bare InP(110) following hydrogen adsorption, 10.9 × 10¹⁴ cm⁻² H added, removal of one surface atom as InH(g), 1.47 nm² cell
functional: RPBE//r²SCAN+rVV10
remark: not checked against measurements; a rebuilt layer, which a real surface needn't reach; an upper bound
energy of removal at the most favourable site found, using surface ligands where any are needed: 2.08 eV